Formula & Space group & Method & Result \\
\hline
monoclinic Cs3F5Sn & Pm & DFT (r2SCAN) & density 4.51 g/cm³; cohesive energy 3.83 eV/atom \\
CrVO3F & P1 & r2SCAN+U & density 4.58 g/cm³; energy above competing phases 38 meV/atom \\
CrRuAs & P-62m & DFT (r2SCAN) & density 8.56 g/cm³; energy above competing phases 0 meV/atom; cohesive energy 4.49 eV/atom; states at Fermi level 0.44 per eV per atom \\
orthorhombic MnO6SrTc2 & Pmc2_1 & r2SCAN+U & density 6.21 g/cm³; energy above competing phases 48 meV/atom \\
tetragonal As2BaMo2 & I4/mmm & DFT (r2SCAN) & density 7.15 g/cm³; cohesive energy 4.43 eV/atom; states at Fermi level 0.565 per eV per atom \\
cubic AgBiSr2 & Fm-3m & DFT (r2SCAN) & density 6.30 g/cm³; energy above competing phases 75 meV/atom; cohesive energy 2.91 eV/atom \\
orthorhombic O6Pa2Sr & Fddd & DFT (r2SCAN) & density 8.69 g/cm³; energy above competing phases 5 meV/atom; cohesive energy 7.37 eV/atom \\
triclinic FeO2Tl & P1 & DFT (r2SCAN) & density 7.01 g/cm³; cohesive energy 4.38 eV/atom \\